According to HSE06, BiVLu2O8 (space group I-4, tetragonal) has a density of 8.409 g/cm³, a mean distance to the nearest neighbour of 1.921 Å, a lattice constant a of 5.139 Å, a lattice constant c of 11.04 Å, a mean distance from V to its 4 nearest neighbours of 1.722 Å and a mean distance from Bi to its 4 nearest neighbours of 1.989 Å.
At the r2SCAN level, neutral V(Al) (site 4 of 4) in Al4GaInAs6 (space group P3m1, trigonal) (48-atom simulation cell) shows a mean outward shift of the defect site's first shell of neighbours of -0.076 Å and a largest shift of a host atom of 0.108 Å.
At the r2SCAN level, neutral V(Ti) (7-fold site) in Ti5Te8 (space group C2/m, monoclinic) (26-site supercell, μ_Te at the Te-rich limit) shows a defect formation energy of -0.09 eV.
According to LDA, a (0 1 0)-oriented Ni5As2 surface (space group Ibam, orthorhombic) (11.2 Å thick film) has a density of states within about 0.2 eV of the Fermi level of 0.688 states/eV per atom.
According to PBEsol, In4PdCe (space group Cmcm, orthorhombic) (remark: doubtful: differences from other cells or methods may come from unequal k-meshes, smearings or other settings) has a spin polarisation near the Fermi level of 55.58 %.
According to WC, a neutral In vacancy (site 3 of 3) in Mg4AgIn5 (space group P4/mmm) (40-atom cell) has a density of states within about 0.4 eV of the Fermi level of 0.396 states/eV per atom.
At the r2SCAN level, In2AlSi3C3N3 (space group P31m, trigonal) shows a density of 4.905 g/cm³, a mean distance to the nearest neighbour of 1.879 Å, a lattice constant a of 5.548 Å, a lattice constant c of 5.321 Å, a mean distance from Al to its 4 nearest neighbours of 1.910 Å and a mean distance from In to its 4 nearest neighbours of 2.145 Å.
At the r2SCAN level, Zr3Sc2N4 (space group P-3m1, trigonal) shows an energy of formation of -1.87 eV per atom.